First-principles data

Hf2Si2O5N2 (amorphous), reaction Si-O + H2O → Si-OH + H-O of one molecule with one Si-O bond, molecule still unreacted next to one typical bond of 1.59 Å, first shell of 4 O around the attacked Si and 1 Si + 1 Hf around the departing O, whose bond angle is 129° | r2SCAN+rVV10 (remark: a learned potential made the glass; other bonds change too) | Si(attacked)–O(leaving) distance 1.60 Å | Si(attacked)–O(molecule) distance 2.97 Å | internuclear distance r from the transferred H to the O of the attacking molecule 0.97 Å | separation between the departing oxygen and the hydrogen being transferred 2.08 Å
a-InGaZnO4 obtained at a quenching rate of 270 K ps⁻¹, Zn atom (bonded to 4 O; 3.94 Å from the defect) at an O vacancy (charge 0; the missing O was bonded to 2 In and 1 Zn; nearest metals Zn at 1.7 Å, In at 1.9 Å, In at 2.4 Å, Zn at 2.9 Å and Zn at 3.1 Å) | r²SCAN (remark: such values missed their lab check; a learned potential made the glass) | ⁶⁷Zn quadrupole coupling C_Q (eQV_zz/h) -14.6 MHz | quadrupolar asymmetry parameter η_Q 0.73
GaN (10-10) face with all top gallium sites singly occupied by NH2 and all top nitrogen sites singly occupied by hydrogen, surface N atom (bonded to 2 H and Ga, and to Hf of the adsorbate; 0.1 Å above the adsorbate-free surface's top heavy atom) beside the adsorbed product of the step N-H* + HfCl4 → N-HfCl3* + HCl, surface coverage 1.01 nm⁻² | PBEsol ΔSCF on r2SCAN+rVV10 geometries (remark: its lab check passed, but had no case like this; the product may have lower forms) | E_B(N 1s) (adsorbate-free surface E_vac = 0, calibrated to one experimental line) 402.95 eV | nitrogen 1s core-electron binding energy shift (ΔCEBE) from the same level in the substrate 1.72 eV
Zn at the Σ9 (114)[1-10] symmetric tilt boundary in body-centred cubic Mo, substitutional at Mo site, 1.19 solute atoms/nm² | LAK + Landauer transport (remark: the same calculation in r2SCAN missed its lab check on pure metals' clean boundaries; may not be converged) | solute contribution to the specific grain boundary resistance -0.041 fΩ m² | AR 0.917 fΩ m² | mean reflection coefficient for electrons 52.1 % | area-normalized Landauer conductance 0.5679 ×10¹⁵ S/m²
gaseous InMe(NHMe), name: methyl(methylamido)indium | ωB97X-D3(BJ) | central atom–ligand distance d(In–C) 2.186 Å | In–N interatomic distance 2.031 Å | C–In–N angle 114 degrees
B-Ta2O5 (C2/c), Zr on Ta's site, in the growth that favours it most, with chemical potentials relative to the elements of -9.04 eV for Zr and -8.07 eV for Ta | r2SCAN with HSE06 band edges + a polaron self-interaction correction (remark: not checked against measurements) | charge-state 0 formation energy (E_F at the VB maximum) 2.25 eV
N on O's site with added H near the interface of amorphous HfO2 on amorphous InGaZn4O7, 6.7 Å into the amorphous InGaZn4O7 from interface 1 | r²SCAN (remark: one site in one model; the passivant doesn't stay bonded at the defect; its depth differs with its charge; this method missed its lab check) | bond length O-H (q = +3) 1.014 Å | ν̃_harm(O-H), charge state +3 2731 cm-1 | harmonic vibrational frequency of the O-D stretch, charge +3 1988 cm-1 | anharmonic fundamental O–²H stretch wavenumber, charge state +3 1683 cm-1
the gas-phase reaction Te(tBu)2 + HF → Te(tBu)F + isobutane | CCSD(T)//PBE0-D3(BJ) (remark: not checked against measurements) | reaction enthalpy at 298 K 14.2 kJ mol⁻¹
the gas-phase dissociative ionization e⁻ + n-C5H12 → CH3CHCH2CH2CH3⁺ + H + 2 e⁻, parent molecule: pentane | r2SCAN-D4//ωB97X-D3(BJ) | 0 K thermochemical limit for the reaction 11.03 eV
layered hexagonal (held flat) Ga0.75Sc0.25N with Lu on 4.17% of the cation sites, stress-free, one quasi-random Ga34Sc12Lu2N48 cell | GGA-PBEsol (remark: not checked against measurements) | unit-cell dimension a 3.442 Å | c 4.572 Å
a 6-atom Pt cluster on Ag(111), unreacted with the surface | GGA-PBEsol (remark: the same calculation in r2SCAN+rVV10 missed its lab check) | energy of the heaped or upright form less the flat-lying form 1.15 eV
HfO2 (amorphous), one Ar atom, single-cell bottleneck in a ring containing 5 hafnium and 5 oxygen atoms, center-to-nearest-atom distance 1.43 Å in the pristine glass, closest approach 2.46 Å between Ar and O, evaluated at the transition state | r2SCAN+rVV10 (remark: a learned potential made the glass; bonds of the glass change) | highest harmonic vibrational wavenumber of the guest in the rigid glass 350 cm-1 | harmonic wavenumber ν̃ of the 2nd highest guest mode in a rigid glass matrix 220 cm-1
CsCl-type NiAl(110) / Si-terminated fluorite CoSi2(111) junction, listed from the bottom up, strained by up to 2.8%, each crystal's close-packed rows turned from the last one's by 9° | r2SCAN + Landauer transport (remark: this method missed its lab check on sharp joins of pure metals; an idealized interface) | AR 2.65 fΩ m² | mode-averaged reflection probability of electrons injected from the bottom NiAl electrode 74.0 % | R̄ for electrons incident from the upper CoSi2 68.1 % | area-normalized Landauer conductance 0.2682 ×10¹⁵ S/m²
perovskite SrTiO3 with 1 Zr for Ti in 4 formula units, (001) film at -1% biaxial strain, space group P1, pseudocubic axes a ≤ b, single domain at 0 K and fixed strain | LDA (remark: the same calculation in r2SCAN+rVV10 missed its lab check; for one orientation of the dopants; the cell is polar, so this may be a frozen ferroelectric's response; r2SCAN+rVV10 missed a lab check of how strain shifts anatase's soft mode; omits the quantum motion that keeps real SrTiO3 non-polar) | out-of-plane induced polarization at 1 MV/cm (softer sense) 4.61 μC/cm2 | capacitive energy density at 1 MV/cm (E ⊥ film plane, softer bias direction) 2.44 J/cm³
a-SiOₓ (x = 1.5, Si44O66 model), reaction Si-Si + NH3 → Si-NH2 + H-Si of one molecule with one Si-Si bond, at one 2.34 Å bond picked as typical, with the attacked Si bonded to 2 O and 2 Si, and the leaving Si to 4 Si at angles of 96°, 97° and 104° to the bond | PBE0-D3(BJ) on r2SCAN+rVV10 geometries (remark: barely checked against measurements; the glass is a bond-switching model; probably about 0.2 eV too low, to judge by coupled cluster on molecules; the highest of 2 saddles) | E_TS (vs. free gas + empty glass) 2.54 eV
the reaction SiHCl2* → SiCl2* + H* on Ni-terminated δ-Ni2Si(100) (axes b < a < c) | harmonic transition-state theory on RPBE//rev-vdW-DF2 | base-10 logarithm of the forward reaction rate constant in s⁻¹ at 200 °C 11.1 | base-10 logarithm of the forward reaction rate constant in s⁻¹ at 300 °C 11.5 | base-10 logarithm of the forward reaction rate constant in s⁻¹ at 400 °C 11.8 | log10 of the reverse reaction rate per site in s⁻¹ at unit coverages and 300 °C 12.5
the reaction Ta(HI)(NH)* → Ta(NH)* + HI* on N-terminated ε-TaN(10-11) | rev-vdW-DF2 (remark: this method missed its lab check) | E_TS − E_IS, with the adsorbed reactant as initial state 0.70 eV
beta-Si3N4 (P63/m), vacancy of Si, charge 0, spin 1, about Cs symmetry, nucleus: Si with 4 N at 1.71 to 1.74 Å, 1.71 Å from the atom with the most spin, mean of 2 alike | PBEsol on HSE06 geometries (remark: the isotropic part lacks core polarization) | isotropic hyperfine constant a(²⁹Si) 10.5 MHz | axial spin-dipolar term b of the ²⁹Si A-tensor (A∥ = a_iso + 2b) -0.33 MHz
gaseous InH(OEt)⁺, cation of: ethoxohydridoindium | ωB97M-V//ωB97X-D3(BJ) | multiplicity of the electronic ground state 1
wurtzite Ga0.75Sc0.25N containing 33.3 at.% aluminum relative to total cations, 0 GPa, one Ga20Al16Sc12N48 quasirandom supercell, lowest of the unconstrained ferroelectric switching paths found, 48 formula units | r2SCAN+rVV10 | V‡ per cation site 23.62 Å3 | (c/a)_TS 1.563 | calculated band gap (at the transition state) 3.0 eV
α-quartz SiO2 (P3221), Mg on Si's site, in its lowest form at each charge | HSEsol (remark: not checked against measurements) | algebraically smallest eigenvalue of P_ij, the elastic dipole tensor, in the -2 charge state with E_F at the valence-band edge (positive if the crystal expands) 0.3 eV | middle eigenvalue of the elastic dipole tensor, charge state -2, E_F at the valence band maximum (positive for lattice expansion) 0.9 eV | largest principal elastic dipole component, q = -2, Fermi level referenced to and set at the VBM (positive sign for lattice dilation) 7.4 eV
Si(001)-(2×1):H surface with SB steps of the nonrebonded type, bare only at the reaction site, reaction SiH3CH3(g) → SiH3* + CH3* (dissociative adsorption) at two neighbouring atoms of a step's edge (bare Si and bare Si), 4.73 nm² simulation cell | rev-vdW-DF2//r2SCAN+rVV10 (remark: r2SCAN+rVV10 missed its lab check on barriers; a spin crossing wasn't calculated; its electronic state is in doubt) | activation energy with respect to the adsorbed reactant 0.97 eV | overall energy barrier (largest rise from any state to a later one) 0.97 eV
the gas-phase dissociative electron attachment e⁻ + Hf(NMe2)3(NEtMe) → Hf(NMe2)3 + NEtMe⁻ | PBE0-D3(BJ)//ωB97X-D3(BJ) (remark: not checked against measurements) | 0 K thermochemical limit for the reaction 3.46 eV
hydroxylated wurtzite ZnO(0001) (5.6 bridging OH/nm²), surface Zn atom (bonded to 4 O; 1.3 Å below the adsorbate-free surface's top heavy atom; one of 2 alike) beside reacted acetylacetone (enol) (split into C5H7O2 (on Zn) and H (on O)), surface coverage 0.92 nm⁻² | r2SCAN ΔSCF on r2SCAN+rVV10 geometries (remark: the slab has an unscreened polarization field; the slab's own field lowers the top's lines by roughly 0.2 eV against the substrate's; its calibration, in a metal, may not carry over; other products may be lower) | E_B(Zn 2p3/2) (adsorbate-free surface E_vac = 0, calibrated to one experimental line) 1024.52 eV
AlH3(N(CH3)3)(ads) on Ru(0001) | rev-vdW-DF2 | minimum bond length from adsorbed-species aluminum to surface ruthenium 2.44 Å | minimum bond length from adsorbed-species hydrogen to surface ruthenium 1.71 Å | d(Al–N) in the adsorbate 2.00 Å | d(C–N) in the adsorbate 1.49 Å | r_max(Al–H), adsorbate-internal bonds 1.87 Å
amorphous gallium zinc oxide (Ga:Zn = 2:1 in atomic ratio) with interstitial oxygen, at a site where it rests at charge 0 as a peroxide ion, with O bonded to Ga at 1.89 Å, Zn at 2.10 Å, and O bonded to Ga at 1.95 Å, Zn at 2.16 Å, Zn at 2.22 Å, Fermi level at the conduction band minimum, against ½O2 | HSE (remark: a learned potential made the glass; not checked against measurements, and a related check on crystals missed; a single hole may be bound too weakly; one site in one model) | E_form, charge state -1 -0.19 eV
substitutional F on the O site in amorphous In-Zn-O (In:Zn = 1:2), at an O site with original bond lengths of 1.92, 1.99 and 2.08 Å (Zn–O) and 2.10 Å (In–O) | HSE06 (relaxed in HSE06) (remark: a learned potential made the glass; not checked against measurements; one site in one model; a lower form of another sort isn't counted) | trap depth E_c − E_t (+1/-1) -0.91 eV
cubic perovskite SrNbO3, r2SCAN lattice parameters and atomic positions | HSE06 + Boltzmann transport with a constant mean free path (remark: the same calculation in r2SCAN missed its lab check) | apparent carrier conc. n_Hall at 295 K (from magnitude of avg. R_H) 2.02 ×10²² cm⁻³ | Hall-effect mobility at 295 K per nm of carrier mean free path 2.09 cm²/Vs
polar orthorhombic (Pca21) ZrO2 with Gd on 6.25% of the cation sites and compensating vacancies on 1.56% of the O sites, (001) film at -3% biaxial strain, one quasi-random Zr30Gd2O63 cell, uniform polarization reversal with the polar and spacer layers swapping roles | r2SCAN+rVV10 (remark: 4f levels left out) | V‡ per cation site 32.97 Å3 | calculated band gap (at the transition state) 4.2 eV
scission of the In-N bond in [In(OH)3-NH2]⁻ (a model cluster for InN in alkaline media) by HF2⁻ in aqueous solution, 3 additional explicit waters, etchant concentration 1 mol/L, via initial coordination of the entering group to the metal | ωB97M-V/C-PCM//B3LYP-D4 (remark: this method missed its lab check; the change with temperature is unreliable; continuum solvation is poor at so high a charge; the metal has fewer neighbors than in many solids, so may react far more easily than its film; the metal may hold too few waters; ωB97M-V's barriers on metals are below measured ones) | log10 of the Eyring rate constant per bond (s⁻¹) at 80 °C and 1 M etchant 9.0
rutile phase of TiO2, (111) film clamped to the lattice of SnO2, space group Cc, the ideal rutile cell's axes a ≤ b | LDA (remark: not checked against measurements) | length of lattice vector a 4.716 Å | unit-cell edge length b 4.716 Å | lattice constant c 2.926 Å | volume per f.u. 32.42 Å3 | max. cell-angle deviation from 90° 3.5 degrees
barium-doped tetragonal ZrO2 (space group P42/nmc) with Ba on 3.12% of its cation sites and compensating vacancies on 1.56% of its O sites, in-plane lattice fixed to the polar phase's (111) plane at 0% biaxial strain, most stable orientation of this phase, one Zr31BaO63 special quasirandom structure | r²SCAN (remark: not checked against measurements) | pseudocubic short-axis length 5.123 Å | intermediate axis length of the pseudocubic unit cell 5.123 Å | largest of the three pseudocubic cell lengths 5.243 Å